DFT results

At the HSE06 level, ScInW2O8 in P-3m1, no. 164 shows an atomic volume of 19 Å3/atom.